DFT results

With HSE06-D3(BJ)//r2SCAN+rVV10, we obtain for the etch step CH2F2(g) → CH2F (on 1 O and 1 Ti) + F (on 1 Ti) (CH2F2 breaking its C-F bond) on (001)-oriented tetragonal SrTiO3 with a clean TiO2-terminated surface (1.21 nm^2 surface supercell) (remark: not checked against measurements) an activation barrier (from the adsorbed state) of 1.49 eV, a transition-state energy (relative to the separated reactants) of 0.92 eV, a reverse barrier of 3.16 eV and an overall barrier (largest rise from any state to a later one) of 1.49 eV.
Calculations on the band of the symmetric C-H stretch of CH3 bonded to N (mixed with the C-H stretch of CH2 bonded to C and N; one mode per cell) at the reacting site before the step N-Hf(NH2)(NEtMe)2* + NH3 → N-Hf(NH2)2(NEtMe)* + HNEtMe (earlier: Hf(NEtMe)4 binds at N-H and loses NEtMe as HNEtMe, then NH3 replaces the grafted group's NEtMe with NH2, releasing HNEtMe) on (0001)-oriented β-Si3N4 with 6.0 NH2 and 6.0 NH surface species per nm² (supercell cross-section 1.5 nm²) with r2SCAN+rVV10 (remark: such values missed their lab check in r2SCAN+rVV10) yield a harmonic wavenumber of 2920 cm-1 and an anharmonic wavenumber (Morse estimate) of 2780 cm-1.
Calculations on Re_Hf-doped HfS2 (P-3m1) at 2.08% site fraction, 3.1×10²⁰ Re/cm³ (bulk layered material, ordered neutral dopants, lattice constants fixed at pristine r2SCAN+rVV10 values, SOC neglected) with LAK on r2SCAN+rVV10 geometries (remark: not checked against measurements; other states lie between the host-like edges) yield a calculated change in the band gap on doping (between the host-like band edges) of -0.017 eV.
Calculations on GaSb (F-43m) with Mg on 6.25% of the Ga sites (1.1×10²¹ cm⁻³) (periodic array of neutral dopants, at the undoped r2SCAN+rVV10 lattice, no spin-orbit coupling) with TASK on r2SCAN geometries (remark: not checked against measurements) yield a dopant scattering potential for holes (rms matrix element times cell volume, between states 0.73 Å⁻¹ apart and 0.32 eV from the band edge) of 65 eV Å³.
With RPBE//rev-vdW-DF2, we obtain for Mo(C6H6)(CO)3 adsorbed on O-precovered Mo(110) with 9.1 O atoms per nm² (cell cross-section 1.75 nm^2) (remark: the same calculation in rev-vdW-DF2 missed its lab check on clean surfaces) an adsorption energy (negative if bound) of -1.64 eV.
Calculations on the reaction O-H* + (O)2SiH(NMe2)* → (O)3SiH* + HNMe2 (later ligand exchange; following O-H* + SiH(NMe2)3 → O-SiH(NMe2)2* + HNMe2 and then O-H* + O-SiH(NMe2)2* → (O)2SiH(NMe2)* + HNMe2; the grafted Si is bonded to two O of the surface) on hydroxylated α-Al2O3(0001), with 15.3 bridging OH per nm² (1.37 nm² cell) with HSE06-D3(BJ)//r2SCAN+rVV10 (remark: r2SCAN+rVV10 missed its lab check on barriers; a higher saddle may lie on the way) yield an activation barrier of 0.85 eV.
Calculations on non-crystalline Cu2Al3 (formed by rapid cooling of the melt) with GGA-PBEsol (remark: a learned potential made the glass) yield a density of states at the Fermi level of 0.31 states/(eV atom) and an energy above the P-3m1 crystal of 0.081 eV/atom.
Calculations on the aqueous conversion of [As(C3H3O4)2(OH)4]⁻ (octahedral, singlet, ligand bound by 2 carboxyl O, protonated at carboxyl O ×2) to [As(C3H2O4)(C3H3O4)(OH)3]⁻ (octahedral, singlet, ligand bound by 3 carboxyl O, protonated at carboxyl O) (balanced by liquid water; ligand, in any protonation state: malonate) with r2SCAN-D4/SMD//B3LYP-D4 with no outer waters (remark: not checked against measurements) yield a standard Gibbs energy change at 25 °C of -17.8 kJ/mol.